{"formula": "KMnVTe3", "sg": "P21/m", "xc": "r²SCAN+rVV10", "conduction-band effective mass [m_e]": 13.00}
{"formula": "LaZr2F11", "sg": "Ibam", "xc": "r2SCAN meta-GGA", "conduction-band effective mass [m_e]": 3.30}
{"formula": "La₂Be₂SiO₇", "sg": "P4̄2₁m", "xc": "r2SCAN meta-GGA", "conduction-band effective mass [m_e]": 9.30}
{"formula": "LaPuCd₂As₂O₂", "sg": "P4mm", "xc": "r2SCAN meta-GGA", "conduction-band effective mass [m_e]": 35.00}
{"formula": "TlAgSeCl₆", "sg": "P312", "xc": "r²SCAN+rVV10", "conduction-band effective mass [m_e]": 1.30}
{"formula": "TlYO3", "sg": "R-3", "xc": "r2SCAN meta-GGA", "conduction-band effective mass [m_e]": 0.41}
{"formula": "AcZnIO₆", "sg": "P312", "xc": "r2SCAN meta-GGA", "conduction-band effective mass [m_e]": 0.57}
{"formula": "KTaWO₆", "sg": "Ima2", "xc": "r2SCAN meta-GGA", "conduction-band effective mass [m_e]": 1.70}